According to r2SCAN+rVV10, the antipolar Pbca phase of HfO2 with Sc and W substituted on 12.5% and 6.25% of the cation sites, respectively (unstressed, disorder represented by a single Hf26Sc4W2O64 quasirandom cell) has an effective coordination number around O of 3.4 and an average bond length of O of 2.114 Å.
According to r²SCAN, a nearest-neighbor Ca_Al–Ca_Al pair in aluminum nitride (AlN) (lowest-energy configuration for each charge state) (remark: not checked against measurements) has an E(0/-) - E_VBM of 0.59 eV, a shift per unit pressure of the (0/-1) defect level measured from the valence band edge, ET − EV of 4 meV/GPa and a pressure coefficient of the (0/-1) transition level relative to the conduction band, as depth below the CBM of 38 meV/GPa.